With r2SCAN+rVV10, we obtain for Sc3SbS6 (R3) a formation energy of -1.7 eV per atom.

Calculations on Mo3TlSb3 (P6_3/m) (without spin polarization) with r2SCAN+rVV10 yield a density of 8.11 g/cm³, a cohesive energy of 3.97 eV/atom and a states at Fermi level of 0.642 per eV per atom.

With DFT-r2SCAN, we obtain for NaCuMnTe2 (P-6m2) a formation energy of -0.6 eV per atom.

With DFT-r2SCAN, we obtain for CsLiIn (I-42m) a volume of 37 Å³ per atom.

Calculations on RbZnAs (P63/mmc) (temperature: 300, doping: 20) with r2SCAN's bands with HSE06's correction to the gap (with spin-orbit coupling) yield a calculated band gap with spin-orbit coupling, negative for an overlap of 1.01 eV.

Calculations on NaCaTiF6 (P-31c) with DFT-r2SCAN yield a density of 2.96 g/cm³, an energy above competing phases of 68 meV/atom and a cohesive energy of 5.12 eV/atom.

Calculations on MgHfCu (P4/nmm) with DFT-PBE yield a volume of 19 Å³ per atom.

Calculations on Li5MgSnSb (R3m) with r2SCAN+rVV10 yield a volume of 18 Å³ per atom.